Within DFT (r2SCAN), Br trapped at a vacancy of Si in cubic cobalt monosilicide (P2_13) (Br next to 7 Co and 6 Si) is found to have a minimum Br-Co distance of 2.31 Å, a minimum Br-Si distance of 2.79 Å and an off-centre distance of bromine from the closest ideal silicon site (vacated) of 0.10 Å.